[HSE06 ΔSCF] HfO2/SiO2 on Si(110), Hf atom (bonded to 6 O at 1.97 to 2.34 Å and 1 H at 2.03 Å; bonded to the added H; 1.2 Å into the amorphous HfO2 from the SiO2/HfO2 interface nearest the channel's lower face) at interstitial H (charge -1; 0.6 Å into the amorphous SiO2 from the SiO2/HfO2 interface nearest the channel's lower face) in a stack (remark: atoms' shifts narrowly missed their lab check; one small model of the interface; without the defect, a final state kept from drawing electrons into an empty level; a final state kept from drawing electrons into an empty level; the frozen core made Hf's shifts 21% too large in test molecules): defect-induced shift in the Hf 4f binding energy of the same atom = -0.67 eV
[r2SCAN ΔSCF on HSE06+D3(BJ) geometries] 1L WSe₂ covered by amorphous HfO₂, Hf atom (bonded to 7 O at 2.02 to 2.29 Å; 2.1 Å from the defect's centre; 2.3 Å into the amorphous HfO2 from the interface) at an O dangling bond (backed by one Hf) (charge +1; 0.3 Å into the amorphous HfO2 from the interface) in a stack (remark: atoms' shifts narrowly missed their lab check; one small model of the interface; includes a wider rearrangement of the stack; atoms move off their sites; the frozen core made Hf's shifts 21% too large in test molecules): Hf 4f core-level shift with respect to the mean binding energy in the interior of a-HfO₂ without the defect = 0.57 eV
[HSE06 ΔSCF on r2SCAN geometries] monoclinic HfO2 [P21/c], N on O's site next to Sn on Hf's site, charge +1, on the O site with 3 Hf at 2.04 to 2.14 Å, atom: Hf with 6 O at 2.04 to 2.26 Å and 1 N at 2.20 Å, 2.2 Å from the defect (remark: such values missed their lab check, which had only other elements; the frozen core may make Hf's shifts 10 to 20% too large): Hf 4f XPS chemical shift relative to the defect-free host = 0.11 eV
[r2SCAN ΔSCF] cubic O₃Y₂ [Ia-3], (Ge_Y–Hf_Y) defect complex, charge 0, on the Y site with 6 O at 2.28 Å and the Y site with 6 O at 2.25 to 2.33 Å, atom: Hf with 6 O at 2.00 to 2.28 Å, part of the defect (remark: such values missed their lab check, which had only other elements; the frozen core may make Hf's shifts 10 to 20% too large): Hf 4f core-level binding energy shift relative to substitutional Hf on the Y site in charge state +1 = -0.68 eV, initial-state term of ΔE_B(Hf 4f) (reference: Hf on the Y site, defect charge +1) = -0.64 eV, Hf 4f XPS shift due to final-state effects (referenced to hafnium substituting for yttrium in the +1 charge state) = -0.04 eV
[PBEsol ΔSCF on HSE06 geometries] a-HfO₂/a-SiO₂ stack, Hf atom (bonded to 5 O at 1.99 to 2.15 Å; 4.9 Å from the defect's centre; 0.8 Å into the amorphous HfO2 from the interface) at interstitial O (charge 0; 0.3 Å into the amorphous HfO2 from the interface) in a stack (remark: atoms' shifts narrowly missed their lab check; one small model of the interface; a lower structure may be missing; the frozen core made Hf's shifts 21% too large in test molecules): Hf 4f core-level shift with respect to the mean binding energy in the interior of a-HfO₂ without the defect = 0.19 eV, Hf 4f ΔBE (initial-state part, ref. mean BE inside a-HfO₂ without the defect) = -0.01 eV, core-hole relaxation contribution to the Hf 4f chemical shift vs. the defect-free a-HfO₂ interior average = 0.20 eV
[r2SCAN ΔSCF on HSE06 geometries] a-HfO₂/a-InGaZn₄O₇ stack, Hf atom (bonded to 7 O at 2.01 to 2.71 Å; 2.7 Å from the defect's centre; 3.9 Å into the amorphous HfO2 from the interface) at interstitial H (charge +1; 1.8 Å into the amorphous HfO2 from the interface) in a stack (remark: atoms' shifts narrowly missed their lab check; one small model of the interface; the frozen core made Hf's shifts 21% too large in test molecules): defect-induced shift in the Hf 4f binding energy of the same atom = 0.53 eV
[PBEsol ΔSCF on HSE06+D3(BJ) geometries] 1L WS₂ covered by amorphous HfO₂, Hf atom (bonded to 7 O at 2.01 to 2.39 Å; 2.9 Å from the defect's centre; 2.5 Å into the amorphous HfO2 from the interface) at interstitial H (charge +1; 0.5 Å into the amorphous HfO2 from the interface) in a stack (remark: atoms' shifts narrowly missed their lab check; one small model of the interface; the frozen core made Hf's shifts 21% too large in test molecules): defect-induced shift in the Hf 4f binding energy of the same atom = 0.58 eV, initial-state part of the defect-induced Hf 4f BE shift (same atom, with vs. without the defect) = 0.58 eV, final-state relaxation contribution to the Hf 4f BE shift vs. the same atom with no defect = 0.00 eV
[HSE06 ΔSCF] a-HfO₂/a-In₃GaZn₂O₈ stack, Hf atom (bonded to 7 O at 2.05 to 2.63 Å; 3.5 Å from the defect's centre; 2.4 Å into the amorphous HfO2 from the interface) at an O vacancy (charge +2; 0.4 Å into the amorphous HfO2 from the interface) in a stack (remark: atoms' shifts narrowly missed their lab check; one small model of the interface; includes a wider rearrangement of the stack; atoms move off their sites; the frozen core made Hf's shifts 21% too large in test molecules): Hf 4f core-level shift with respect to the mean binding energy in the interior of a-HfO₂ without the defect = 0.76 eV
[HSE06 ΔSCF] a-HfO₂/a-Al₂O₃ stack, Hf atom (bonded to 6 O at 2.00 to 2.23 Å; 2.7 Å from the defect's centre; 3.3 Å into the amorphous HfO2 from the interface) at an O vacancy (charge +2; 5.1 Å into the amorphous HfO2 from the interface) in a stack (remark: atoms' shifts narrowly missed their lab check; one small model of the interface; includes a wider rearrangement of the stack; the frozen core made Hf's shifts 21% too large in test molecules): Hf 4f core-level shift with respect to the mean binding energy in the interior of a-HfO₂ without the defect = 0.58 eV
[PBEsol ΔSCF on r2SCAN geometries] hexagonal La2O3 [P-3m1], Hf on La's site next to a vacancy of O, charge +1, on the O site with 6 La at 2.73 Å, atom: Hf with 5 O at 2.04 to 2.20 Å, part of the defect (remark: such values missed their lab check, which had only other elements; the frozen core may make Hf's shifts 10 to 20% too large; less sure, as charge may have moved towards the hole): Hf 4f core-level binding energy shift relative to substitutional Hf on the La site in charge state +1 = -0.40 eV
[PBEsol ΔSCF on HSE06 geometries] HfO₂ film on the Si(001) substrate, Hf atom (bonded to 7 O at 2.06 to 2.23 Å; bonded to the added O; 2.3 Å into the amorphous HfO2 from the interface) at a Si dangling bond (backed by three Si) with added O (charge -1; 0.1 Å into the amorphous HfO2 from the interface) in a stack (remark: atoms' shifts narrowly missed their lab check; one small model of the interface; the frozen core made Hf's shifts 21% too large in test molecules): Hf 4f core-level shift with respect to the mean binding energy in the interior of a-HfO₂ without the defect = -0.43 eV, Hf 4f ΔBE (initial-state part, ref. mean BE inside a-HfO₂ without the defect) = -0.22 eV, core-hole relaxation contribution to the Hf 4f chemical shift vs. the defect-free a-HfO₂ interior average = -0.21 eV
[HSE06 ΔSCF on r2SCAN geometries] wurtzite AlN [P63mc], Hf on Al's site next to Sc on Al's site, charge +1, atom: Hf with 4 N at 2.01 to 2.04 Å, part of the defect (remark: such values missed their lab check, which had only other elements; the frozen core may make Hf's shifts 10 to 20% too large): Hf 4f core-level binding energy shift relative to substitutional Hf on the Al site in charge state +1 = -0.10 eV